Within HSE06 on r2SCAN geometries, Ge-substituted 4H-SiC (P63mc, 6.25% of Si atoms replaced, dopant density 3.0×10²¹ cm⁻³) (periodic supercell, dopant charge state q = 0, h site next to 4 C, undoped r2SCAN cell parameters, site point group 3m, SOC not included) (remark: not checked against measurements; another form is close in energy, and other methods may prefer it) is found to have a shift on doping of the lowest level into which the conduction band edge splits of -0.006 eV, a spectral weight of the lowest level into which the conduction band edge splits of 27 %, a shift on doping of the second-lowest level into which the conduction band edge splits of 0.057 eV, a spectral weight of the second-lowest level into which the conduction band edge splits of 57 %, a shift on doping of the third-lowest level into which the conduction band edge splits of 0.219 eV and a spectral weight of the third-lowest level into which the conduction band edge splits of 15 %.

Sb-substituted 4H-SiC (P63mc, 6.25% of C atoms replaced, dopant density 3.0×10²¹ cm⁻³) (periodic supercell, dopant charge state q = 0, h site next to 4 Si, undoped r2SCAN cell parameters, site point group 3m, SOC not included) was studied in HSE06 on r2SCAN geometries (remark: not checked against measurements; another form is close in energy, and other methods may prefer it; the conduction band edge is ill-defined), where its shift on doping of the lowest level into which the conduction band edge splits (majority spin) equals -0.348 eV, its spectral weight of the lowest level into which the conduction band edge splits (majority spin) equals 15 %, its shift on doping of the second-lowest level into which the conduction band edge splits (majority spin) equals 0.062 eV, its spectral weight of the second-lowest level into which the conduction band edge splits (majority spin) equals 34 %, its shift on doping of the third-lowest level into which the conduction band edge splits (majority spin) equals 0.254 eV and its spectral weight of the third-lowest level into which the conduction band edge splits (majority spin) equals 28 %.

Sb-doped 4H-SiC (P6₃mc, 1.56% of C sites substituted, 7.6×10²⁰ cm⁻³) (periodic supercell, dopant charge state q = 0, h site next to 4 Si, undoped r2SCAN cell parameters, site point group 3m, SOC not included) was studied in LAK on r2SCAN geometries (remark: not checked against measurements; another form is close in energy, and other methods may prefer it), where its shift on doping of the lowest level into which the conduction band edge splits equals -0.465 eV, its spectral weight of the lowest level into which the conduction band edge splits equals 23 %, its shift on doping of the second-lowest level into which the conduction band edge splits equals -0.102 eV, its spectral weight of the second-lowest level into which the conduction band edge splits equals 8 %, its shift on doping of the third-lowest level into which the conduction band edge splits equals 0.000 eV and its spectral weight of the third-lowest level into which the conduction band edge splits equals 65 %.

Within TASK on r2SCAN geometries, SiGe (F-43m) with N on 3.12% of the Si sites (7.3×10²⁰ cm⁻³) (ordered alloy, periodic array of neutral dopants, at the undoped r2SCAN lattice, no spin-orbit coupling) (remark: not checked against measurements) is found to have a shift on doping of the lowest level into which the conduction band edge splits of -0.551 eV, a spectral weight of the lowest level into which the conduction band edge splits of 9 %, a shift on doping of the second-lowest level into which the conduction band edge splits of 0.010 eV, a spectral weight of the second-lowest level into which the conduction band edge splits of 57 %, a shift on doping of the third-lowest level into which the conduction band edge splits of 0.157 eV and a spectral weight of the third-lowest level into which the conduction band edge splits of 31 %.

GaAs (F-43m) at a substitutional Se doping level of 6.9×10²⁰ cm⁻³ (As-site dopant fraction x = 3.12%) (periodic charge-neutral doping, pristine r2SCAN lattice constants, SOC not included) was studied in HSE06 on r2SCAN geometries (remark: not checked against measurements), where its shift on doping of the lowest level into which the conduction band edge splits equals -0.127 eV, its spectral weight of the lowest level into which the conduction band edge splits equals 91 %, its shift on doping of the second-lowest level into which the conduction band edge splits equals 0.225 eV and its spectral weight of the second-lowest level into which the conduction band edge splits equals 8 %.

Within HSE06 on r2SCAN geometries, B-substituted 4H-SiC (P63mc, 2.78% of Si atoms replaced, dopant density 1.3×10²¹ cm⁻³) (periodic supercell, dopant charge state q = 0, h site next to 4 C, undoped r2SCAN cell parameters, site point group 3m, SOC not included) (remark: not checked against measurements; another form is close in energy, and other methods may prefer it) is found to have a shift on doping of the lowest level into which the conduction band edge splits of 0.093 eV, a spectral weight of the lowest level into which the conduction band edge splits of 87 %, a shift on doping of the second-lowest level into which the conduction band edge splits of 0.276 eV and a spectral weight of the second-lowest level into which the conduction band edge splits of 12 %.

crystalline SiGe (F-43m) containing 6.25 N_Ge impurities per hundred Ge sites (1.5×10²¹ cm⁻³) (ordered alloy, neutral dopants in a periodic supercell, undoped r2SCAN lattice parameters, 3m site symmetry, without SOC) was studied in r²SCAN (remark: not checked against measurements; another form is close in energy, and other methods may prefer it), where its shift on doping of the lowest level into which the conduction band edge splits (minority spin) equals -0.197 eV, its spectral weight of the lowest level into which the conduction band edge splits (minority spin) equals 51 %, its shift on doping of the second-lowest level into which the conduction band edge splits (minority spin) equals 0.206 eV and its spectral weight of the second-lowest level into which the conduction band edge splits (minority spin) equals 31 %.

Within r2SCAN on r2SCAN+rVV10 geometries, Br-doped 2H-WS2 (P63/mmc) with 1% of S sites substituted (3.7×10²⁰ cm⁻³) (layered bulk crystal, periodic neutral dopants, pristine r2SCAN+rVV10 cell, no SOC) (remark: not checked against measurements; its carriers are neither clearly free nor bound; the conduction band edge is ill-defined) is found to have a shift on doping of the lowest level into which the conduction band edge splits of -0.095 eV, a spectral weight of the lowest level into which the conduction band edge splits of 68 %, a shift on doping of the second-lowest level into which the conduction band edge splits of 0.042 eV and a spectral weight of the second-lowest level into which the conduction band edge splits of 24 %.

the 3C polytype of SiC (F-43m) in which bismuth substitutes for 0.926% of the carbon atoms (4.5×10²⁰ dopants per cm³) (periodic charge-neutral doping, pristine r2SCAN lattice constants, SOC not included) was studied in TASK on r2SCAN geometries (remark: not checked against measurements), where its shift on doping of the lowest level into which the conduction band edge splits equals -0.273 eV, its spectral weight of the lowest level into which the conduction band edge splits equals 32 %, its shift on doping of the second-lowest level into which the conduction band edge splits equals 0.029 eV and its spectral weight of the second-lowest level into which the conduction band edge splits equals 66 %.

the β polymorph of Ga2O3 (C2/m) with 9.5×10²⁰ tungsten atoms per cm³ in place of 2.5% of its gallium atoms (periodic supercell, dopant charge state q = 0, site next to 6 O, undoped r2SCAN cell parameters, SOC not included) was studied in r²SCAN (remark: not checked against measurements; dopant states pin the Fermi level, so the carrier count is an estimate), where its shift on doping of the lowest level into which the conduction band edge splits (majority spin) equals -0.093 eV, its spectral weight of the lowest level into which the conduction band edge splits (majority spin) equals 30 %, its shift on doping of the second-lowest level into which the conduction band edge splits (majority spin) equals 0.093 eV and its spectral weight of the second-lowest level into which the conduction band edge splits (majority spin) equals 67 %.

Within TASK on r2SCAN geometries, InGaZnO4:Sb (R3m) at a doping concentration of 7.7×10²⁰ cm⁻³ (6.25% of Zn replaced) (Ga and Zn on separate crystal planes, periodically arranged neutral dopants, cell fixed to the undoped r2SCAN one, site point group m, spin-orbit interaction omitted) (remark: not checked against measurements) is found to have a shift on doping of the lowest level into which the conduction band edge splits of -1.452 eV, a spectral weight of the lowest level into which the conduction band edge splits of 20 %, a shift on doping of the second-lowest level into which the conduction band edge splits of 0.207 eV and a spectral weight of the second-lowest level into which the conduction band edge splits of 79 %.

the Fd-3m germanium host with arsenic impurities at 3.12% occupancy of the Ge site (1.4×10²¹ cm⁻³) (non-SOC calculation, ordered array of neutral impurities, host at its undoped r2SCAN lattice constants, conduction band edge defined at L) was studied in LAK on r2SCAN geometries (remark: not checked against measurements), where its shift on doping of the lowest level into which the conduction band edge splits equals -0.416 eV, its spectral weight of the lowest level into which the conduction band edge splits equals 23 %, its shift on doping of the second-lowest level into which the conduction band edge splits equals -0.068 eV and its spectral weight of the second-lowest level into which the conduction band edge splits equals 74 %.

Within TASK on r2SCAN geometries, Ge-doped ZnO (P63mc, 6.25% of Zn sites substituted, 2.6×10²¹ cm⁻³) (periodic charge-neutral doping, pristine r2SCAN lattice constants, SOC not included) (remark: not checked against measurements; the conduction band edge is ill-defined) is found to have a shift on doping of the lowest level into which the conduction band edge splits of -1.492 eV, a spectral weight of the lowest level into which the conduction band edge splits of 41 %, a shift on doping of the second-lowest level into which the conduction band edge splits of 0.900 eV and a spectral weight of the second-lowest level into which the conduction band edge splits of 52 %.

Within LAK on r2SCAN geometries, SiGe (F-43m) with Bi on 6.25% of the Si sites (1.5×10²¹ cm⁻³) (ordered alloy, periodic array of neutral dopants, at the undoped r2SCAN lattice, no spin-orbit coupling) (remark: not checked against measurements) is found to have a shift on doping of the lowest level into which the conduction band edge splits of -0.151 eV, a spectral weight of the lowest level into which the conduction band edge splits of 83 %, a shift on doping of the second-lowest level into which the conduction band edge splits of 0.310 eV and a spectral weight of the second-lowest level into which the conduction band edge splits of 13 %.

the P-4m2 phase of Si3Ge in which tellurium substitutes for 12.5% of the germanium atoms (1.5×10²¹ dopants per cm³) (long-range-ordered alloy, regularly spaced neutral dopants, constrained to the pristine r2SCAN cell, no SO coupling) was studied in TASK on r2SCAN geometries (remark: not checked against measurements), where its shift on doping of the lowest level into which the conduction band edge splits equals -0.648 eV, its spectral weight of the lowest level into which the conduction band edge splits equals 79 %, its shift on doping of the second-lowest level into which the conduction band edge splits equals 0.278 eV and its spectral weight of the second-lowest level into which the conduction band edge splits equals 17 %.

ZnO (P63mc) with Sn on 6.25% of the Zn sites (2.6×10²¹ cm⁻³) (periodic array of neutral dopants, at the undoped r2SCAN lattice, no spin-orbit coupling) was studied in TASK on r2SCAN geometries (remark: not checked against measurements; the conduction band edge is ill-defined), where its shift on doping of the lowest level into which the conduction band edge splits equals -1.375 eV, its spectral weight of the lowest level into which the conduction band edge splits equals 55 %, its shift on doping of the second-lowest level into which the conduction band edge splits equals 1.157 eV and its spectral weight of the second-lowest level into which the conduction band edge splits equals 40 %.

Within LAK on r2SCAN geometries, GaAs (F-43m) at a substitutional S doping level of 8.1×10²⁰ cm⁻³ (As-site dopant fraction x = 3.7%) (periodic charge-neutral doping, pristine r2SCAN lattice constants, SOC not included) (remark: not checked against measurements) is found to have a shift on doping of the lowest level into which the conduction band edge splits of -0.273 eV, a spectral weight of the lowest level into which the conduction band edge splits of 66 %, a shift on doping of the second-lowest level into which the conduction band edge splits of 0.201 eV and a spectral weight of the second-lowest level into which the conduction band edge splits of 33 %.

heavily antimony-doped In2O3 (Ia-3) with 6.25% indium-site substitution (1.9×10²¹ cm⁻³) (periodic supercell, dopant charge state q = 0, site next to 6 O, undoped r2SCAN cell parameters, SOC not included) was studied in LAK on r2SCAN geometries (remark: not checked against measurements; the conduction band edge is ill-defined), where its shift on doping of the lowest level into which the conduction band edge splits equals -0.646 eV, its spectral weight of the lowest level into which the conduction band edge splits equals 76 %, its shift on doping of the second-lowest level into which the conduction band edge splits equals 1.461 eV and its spectral weight of the second-lowest level into which the conduction band edge splits equals 22 %.

Within HSE06 on r2SCAN geometries, Sn-doped 4H-SiC (P6₃mc, 1.56% of C sites substituted, 7.6×10²⁰ cm⁻³) (periodic supercell, dopant charge state q = 0, h site next to 4 Si, undoped r2SCAN cell parameters, site point group 3m, SOC not included) (remark: not checked against measurements; another form is close in energy, and other methods may prefer it) is found to have a shift on doping of the lowest level into which the conduction band edge splits of -0.186 eV, a spectral weight of the lowest level into which the conduction band edge splits of 28 %, a shift on doping of the second-lowest level into which the conduction band edge splits of 0.025 eV and a spectral weight of the second-lowest level into which the conduction band edge splits of 69 %.

InGaZnO4 (R3m) containing 1.4×10²¹ cm⁻³ of W_In defects (11.1% of In sites) (Ga and Zn on separate crystal planes, periodically arranged neutral dopants, cell fixed to the undoped r2SCAN one, site point group m, spin-orbit interaction omitted) was studied in LAK on r2SCAN geometries (remark: not checked against measurements; dopant states pin the Fermi level, so the carrier count is an estimate), where its shift on doping of the lowest level into which the conduction band edge splits (majority spin) equals -0.003 eV, its spectral weight of the lowest level into which the conduction band edge splits (majority spin) equals 89 %, its shift on doping of the second-lowest level into which the conduction band edge splits (majority spin) equals 0.516 eV and its spectral weight of the second-lowest level into which the conduction band edge splits (majority spin) equals 10 %.

Within LAK on r2SCAN geometries, β-Ga2O3 (C2/m) with substitutional Sb_Ga at a concentration of 3.2×10²¹ cm⁻³ (8.33% of Ga sites) (uncharged dopants in a regular array, each next to 6 oxygen atoms, r2SCAN lattice as before doping, mirror-only site symmetry, SOC ignored) (remark: not checked against measurements; the conduction band edge is ill-defined) is found to have a shift on doping of the lowest level into which the conduction band edge splits of -1.486 eV, a spectral weight of the lowest level into which the conduction band edge splits of 53 %, a shift on doping of the second-lowest level into which the conduction band edge splits of 0.991 eV and a spectral weight of the second-lowest level into which the conduction band edge splits of 44 %.

cubic SiC (3C, F-43m) with 3.12% of the carbon atoms replaced by arsenic (1.5×10²¹ cm⁻³) (periodic charge-neutral doping, pristine r2SCAN lattice constants, SOC not included) was studied in r²SCAN (remark: not checked against measurements), where its shift on doping of the lowest level into which the conduction band edge splits equals -0.384 eV, its spectral weight of the lowest level into which the conduction band edge splits equals 33 %, its shift on doping of the second-lowest level into which the conduction band edge splits equals 0.031 eV and its spectral weight of the second-lowest level into which the conduction band edge splits equals 66 %.

Within r²SCAN, GaAs (F-43m) at a substitutional Si doping level of 8.1×10²⁰ cm⁻³ (Ga-site dopant fraction x = 3.7%) (periodic charge-neutral doping, pristine r2SCAN lattice constants, SOC not included) (remark: not checked against measurements) is found to have a shift on doping of the lowest level into which the conduction band edge splits of -0.145 eV, a spectral weight of the lowest level into which the conduction band edge splits of 85 %, a shift on doping of the second-lowest level into which the conduction band edge splits of 0.330 eV and a spectral weight of the second-lowest level into which the conduction band edge splits of 14 %.

Within TASK on r2SCAN geometries, Ge (Fd-3m) with Si on 3.12% of the Ge sites (1.4×10²¹ cm⁻³) (periodic array of neutral dopants, at the undoped r2SCAN lattice, no spin-orbit coupling, conduction band edge taken at L) (remark: not checked against measurements) is found to have a shift on doping of the lowest level into which the conduction band edge splits of -0.029 eV, a spectral weight of the lowest level into which the conduction band edge splits of 74 %, a shift on doping of the second-lowest level into which the conduction band edge splits of 0.123 eV and a spectral weight of the second-lowest level into which the conduction band edge splits of 25 %.

Within LAK on r2SCAN geometries, the 3C polytype of SiC (F-43m) in which indium substitutes for 1.56% of the carbon atoms (7.6×10²⁰ dopants per cm³) (periodic charge-neutral doping, pristine r2SCAN lattice constants, SOC not included) (remark: not checked against measurements) is found to have a shift on doping of the lowest level into which the conduction band edge splits (minority spin) of -0.196 eV, a spectral weight of the lowest level into which the conduction band edge splits (minority spin) of 31 %, a shift on doping of the second-lowest level into which the conduction band edge splits (minority spin) of 0.077 eV and a spectral weight of the second-lowest level into which the conduction band edge splits (minority spin) of 65 %.

cubic SiC (3C, F-43m) with 6.25% of the silicon atoms replaced by nitrogen (3.0×10²¹ cm⁻³) (ordered neutral dopants, r2SCAN lattice parameters of the pristine host, site symmetry 3m, spin-orbit coupling neglected) was studied in LAK on r2SCAN geometries (remark: not checked against measurements), where its shift on doping of the lowest level into which the conduction band edge splits (minority spin) equals -0.066 eV, its spectral weight of the lowest level into which the conduction band edge splits (minority spin) equals 18 %, its shift on doping of the second-lowest level into which the conduction band edge splits (minority spin) equals 0.303 eV, its spectral weight of the second-lowest level into which the conduction band edge splits (minority spin) equals 64 %, its shift on doping of the third-lowest level into which the conduction band edge splits (minority spin) equals 0.490 eV and its spectral weight of the third-lowest level into which the conduction band edge splits (minority spin) equals 7 %.

4H-SiC (P63mc) with Al on 6.25% of the C sites (3.0×10²¹ cm⁻³) (periodic array of neutral dopants, site beside 4 Si (hexagonal), at the undoped r2SCAN lattice, site symmetry 3m, no spin-orbit coupling) was studied in TASK on r2SCAN geometries (remark: not checked against measurements; another form is close in energy, and other methods may prefer it; the conduction band edge is ill-defined), where its shift on doping of the lowest level into which the conduction band edge splits (minority spin) equals -2.058 eV, its spectral weight of the lowest level into which the conduction band edge splits (minority spin) equals 8 %, its shift on doping of the second-lowest level into which the conduction band edge splits (minority spin) equals -0.507 eV, its spectral weight of the second-lowest level into which the conduction band edge splits (minority spin) equals 12 %, its shift on doping of the third-lowest level into which the conduction band edge splits (minority spin) equals -0.122 eV and its spectral weight of the third-lowest level into which the conduction band edge splits (minority spin) equals 34 %.

crystalline SiGe (F-43m) containing 6.25 Bi_Ge impurities per hundred Ge sites (1.5×10²¹ cm⁻³) (long-range-ordered alloy, regularly spaced neutral dopants, constrained to the pristine r2SCAN cell, no SO coupling) was studied in LAK on r2SCAN geometries (remark: not checked against measurements), where its shift on doping of the lowest level into which the conduction band edge splits equals -0.167 eV, its spectral weight of the lowest level into which the conduction band edge splits equals 84 %, its shift on doping of the second-lowest level into which the conduction band edge splits equals 0.346 eV and its spectral weight of the second-lowest level into which the conduction band edge splits equals 13 %.

Sb-substituted 4H-SiC (P63mc, 2.08% of C atoms replaced, dopant density 1.0×10²¹ cm⁻³) (periodic supercell, dopant charge state q = 0, h site next to 4 Si, undoped r2SCAN cell parameters, site point group 3m, SOC not included) was studied in LAK on r2SCAN geometries (remark: not checked against measurements; another form is close in energy, and other methods may prefer it; the conduction band edge is ill-defined), where its shift on doping of the lowest level into which the conduction band edge splits equals -0.607 eV, its spectral weight of the lowest level into which the conduction band edge splits equals 21 %, its shift on doping of the second-lowest level into which the conduction band edge splits equals -0.144 eV, its spectral weight of the second-lowest level into which the conduction band edge splits equals 10 %, its shift on doping of the third-lowest level into which the conduction band edge splits equals 0.004 eV and its spectral weight of the third-lowest level into which the conduction band edge splits equals 63 %.

Within LAK on r2SCAN geometries, SiGe (F-43m) at a substitutional Pb doping level of 7.3×10²⁰ cm⁻³ (Si-site dopant fraction x = 3.12%) (long-range-ordered alloy, regularly spaced neutral dopants, constrained to the pristine r2SCAN cell, no SO coupling) (remark: not checked against measurements) is found to have a shift on doping of the lowest level into which the conduction band edge splits of -0.009 eV, a spectral weight of the lowest level into which the conduction band edge splits of 91 %, a shift on doping of the second-lowest level into which the conduction band edge splits of 0.118 eV and a spectral weight of the second-lowest level into which the conduction band edge splits of 7 %.

Cl-substituted 2H-WS2 (P63/mmc, 6.25% of the S sublattice, 2.3×10²¹ dopants/cm³) (layered bulk crystal, periodic neutral dopants, pristine r2SCAN+rVV10 cell, no SOC) was studied in LAK on r2SCAN+rVV10 geometries (remark: not checked against measurements; dopant states pin the Fermi level, so the carrier count is an estimate), where its shift on doping of the lowest level into which the conduction band edge splits (majority spin) equals -0.591 eV, its spectral weight of the lowest level into which the conduction band edge splits (majority spin) equals 18 %, its shift on doping of the second-lowest level into which the conduction band edge splits (majority spin) equals -0.238 eV, its spectral weight of the second-lowest level into which the conduction band edge splits (majority spin) equals 32 %, its shift on doping of the third-lowest level into which the conduction band edge splits (majority spin) equals -0.149 eV and its spectral weight of the third-lowest level into which the conduction band edge splits (majority spin) equals 26 %.

Within TASK on r2SCAN+rVV10 geometries, 2H-WS2 (P63/mmc) with Br on 1.56% of the S sites (5.7×10²⁰ cm⁻³) (bulk layered crystal, periodic array of neutral dopants, at the undoped r2SCAN+rVV10 lattice, no spin-orbit coupling) (remark: not checked against measurements; its carriers are neither clearly free nor bound; the conduction band edge is ill-defined) is found to have a shift on doping of the lowest level into which the conduction band edge splits (majority spin) of -0.258 eV, a spectral weight of the lowest level into which the conduction band edge splits (majority spin) of 19 %, a shift on doping of the second-lowest level into which the conduction band edge splits (majority spin) of -0.109 eV, a spectral weight of the second-lowest level into which the conduction band edge splits (majority spin) of 29 %, a shift on doping of the third-lowest level into which the conduction band edge splits (majority spin) of -0.065 eV and a spectral weight of the third-lowest level into which the conduction band edge splits (majority spin) of 23 %.